Sc3Hf2N4 [R-3m, no. 166], +1% axial strain in the [0001] direction; optB88-vdW; density of states within about 0.2 eV of the Fermi level 0.332 states/eV per atom
Nb2Ni2Zn3 [C2/m, no. 12], +2% axial strain in the [010] direction; DFT-PBEsol; density of states within about 0.2 eV of the Fermi level 0.640 states/eV per atom; energy relative to the unstrained cell 2.211 meV/atom; uniaxial stress, positive in tension 2.792 GPa
TiFe5B2 [Immm]; DFT-PBEsol; density of states within about 0.2 eV of the Fermi level 0.702 states/eV per atom; spin polarisation near the Fermi level -18.54 %; largest spin moment on one atom 1.858 μB
CoNi5In2 [I4/mmm, no. 139]; hybrid DFT (HSE06) (remark: doubtful: it relaxed to a cell whose proportions differ from the given one's by over 8%); density of states within about 0.2 eV of the Fermi level 0.307 states/eV per atom; spin polarisation near the Fermi level -11.09 %; largest spin moment on one atom 2.065 μB
NbNi4Co [F-43m, no. 216]; DFT (r2SCAN); density of states within about 0.2 eV of the Fermi level 0.553 states/eV per atom; spin polarisation near the Fermi level -16.86 %; shear modulus (Hill average) 118.2 GPa; Young's modulus (Hill average) 301.3 GPa; elastic constant C11 352.9 GPa; elastic constant C12 156.9 GPa
Gd3Se2F4 [I4/mmm, no. 139]; hybrid DFT (HSE06); density of states within about 0.2 eV of the Fermi level 0.200 states/eV per atom; spin polarisation near the Fermi level 68.06 %; largest spin moment on one atom 7.078 μB
Hf3Cr2C4N [R3m, no. 160]; rMS-RPBEl (remark: doubtful: the result may owe much to the strain of another method's geometry); density of states within about 0.2 eV of the Fermi level 0.415 states/eV per atom; spin polarisation near the Fermi level 49.88 %; largest spin moment on one atom 2.253 μB
TiWV2C4 [C2/m, no. 12]; DFT (r2SCAN); density of states within about 0.2 eV of the Fermi level 0.431 states/eV per atom; shear modulus (Hill average) 226.8 GPa; Young's modulus (Hill average) 550.6 GPa; Poisson's ratio (Hill average) 0.214; longitudinal speed of sound in a polycrystal 8.671 km/s; transverse speed of sound in a polycrystal 5.231 km/s
ZrPd2NiGe2 [P-4m2, no. 115]; OFR2; density of states within about 0.2 eV of the Fermi level 0.778 states/eV per atom
Nb2AgCo3 [R-3m, no. 166]; DFT-PBEsol (remark: doubtful: the average over energy may be far from the value at the Fermi level itself, and can even change the other way); density of states within about 0.2 eV of the Fermi level 1.550 states/eV per atom
HfTiRh6 [P4/mmm, no. 123]; DFT (r2SCAN); density of states within about 0.2 eV of the Fermi level 0.847 states/eV per atom
IrPdGe [P4/nmm], +2% biaxial strain in the (100) plane; DFT (r2SCAN); density of states within about 0.2 eV of the Fermi level 0.606 states/eV per atom; mean in-plane stress, positive in tension 4.146 GPa
TiTa2Mo5 [I4/mmm], +1.6% uniaxial strain along [110]; MN15-L; density of states within about 0.2 eV of the Fermi level 0.739 states/eV per atom
HfTaSeTe3 [Pm, no. 6], (001)-plane biaxial strain: +2%; optB88-vdW; density of states within about 0.2 eV of the Fermi level 0.485 states/eV per atom
Ti4CrN4 [I4/m, no. 87], (001)-plane biaxial strain: +3.6%; HISS; density of states within about 0.2 eV of the Fermi level 0.279 states/eV per atom; spin polarisation near the Fermi level 14.23 %; largest spin moment on one atom 3.031 μB; energy relative to the unstrained cell 33.92 meV/atom; mean in-plane stress, positive in tension 13.64 GPa
MgHgPt3Si [R3m, no. 160]; DFT (r2SCAN); density of states within about 0.2 eV of the Fermi level 0.177 states/eV per atom
ReCoGe [P-62m, no. 189], using the MnCoGe cell parameters; DFT (r2SCAN) (remark: doubtful: it relaxed to a cell whose proportions differ from the given one's by over 8%); density of states within about 0.2 eV of the Fermi level 0.693 states/eV per atom; spin polarisation near the Fermi level 9.61 %; largest spin moment on one atom 1.363 μB
VTiNbS6 [R3, no. 146]; TASK; density of states within about 0.2 eV of the Fermi level 0.295 states/eV per atom; spin polarisation near the Fermi level 91.92 %; largest spin moment on one atom 1.700 μB
PbGeSi3 [C2/m]; DFT-PBEsol; density of states within about 0.2 eV of the Fermi level 0.055 states/eV per atom
Sn2Te3 [R-3m]; hybrid DFT (HSE06); density of states within about 0.2 eV of the Fermi level 0.393 states/eV per atom
UFe2P2 [P4/nmm, no. 129], (001)-plane biaxial strain: +1%; MS1; density of states within about 0.2 eV of the Fermi level 0.850 states/eV per atom; spin polarisation near the Fermi level 46.36 %; largest spin moment on one atom 0.318 μB
Hf3NiO [Cmcm, no. 63]; DFT (r2SCAN); density of states within about 0.2 eV of the Fermi level 0.625 states/eV per atom
La2GaAl2Pb [P-6m2]; DFT-PBEsol; density of states within about 0.2 eV of the Fermi level 0.449 states/eV per atom
NpNi2 [Fd-3m, no. 227]; SOGGA11 (remark: doubtful: the cell isn't fully relaxed); density of states within about 0.2 eV of the Fermi level 2.093 states/eV per atom; spin polarisation near the Fermi level 51.72 %; largest spin moment on one atom 2.998 μB